Calculated properties

Calculations on the carbon–silicon complex (C_O–Si_Hf) in ordered Hf0.5Zr0.5O2 [#7] (polar orthorhombic phase, Hf and Zr in alternate (001) planes, charge -1, spin 1/2, on the O site with 2 Hf and 2 Zr at a mean 2.19 Å, about C1 symmetry, nucleus: Zr with 6 O at 2.04 to 2.28 Å and 1 C at 2.33 Å, 2.33 Å from the atom with the most spin) with DD-PBE0 on HSE06 geometries (remark: this charge is never the stable one) yield a C_Q(⁹¹Zr) of -16.8 MHz and a spin density integrated over the atom's Voronoi cell of 0.055 electrons.

With hybrid DFT (HSE06), we obtain for ruthenium substituting for zirconium (Ru_Zr) in monoclinic zirconium oxide [#14] (charge -1, spin 1/2, about C1 symmetry, nucleus: Zr with 7 O at 2.05 to 2.27 Å, 3.17 Å from the atom with the most spin) (remark: not checked against measurements) a C_Q(⁹¹Zr) of -21.0 MHz and a η_EFG of 0.06.

With r2SCAN on HSE06 geometries, we obtain for the sulfur–zirconium complex (S_N–Zr_Al) in aluminum nitride (AlN) (charge -1, spin 1/2, about C1 symmetry, nucleus: Zr with 4 N at 2.13 to 2.50 Å and 1 S at 2.42 Å, part of the defect and with the most spin) (remark: not checked against measurements; the ground state is unsure) a C_Q(⁹¹Zr) of 4.86 MHz.

With PBEsol on HSE06 geometries, we obtain for the zirconium–copper complex (Zr_Hf–Cu_i) in monoclinic hafnium dioxide (charge +2, spin 1/2, about C1 symmetry, nucleus: Zr with 7 O at 2.04 to 2.26 Å, part of the defect, 3.8 Å from the atom with the most spin) (remark: not checked against measurements) a C_Q(⁹¹Zr) of -24.0 MHz.

Calculations on the vacancy–vacancy complex (V_O–V_Si) in zirconium orthosilicate (ZrSiO4) [#141] (charge -1, spin 1/2, about C1 symmetry, nucleus: Zr with 8 O at 2.07 to 2.28 Å, 2.07 Å from the atom with the most spin) with r2SCAN on HSE06 geometries (remark: this charge is never the stable one) yield a C_Q(⁹¹Zr) of -28.8 MHz and a spin density integrated over the atom's Voronoi cell of -0.005 electrons.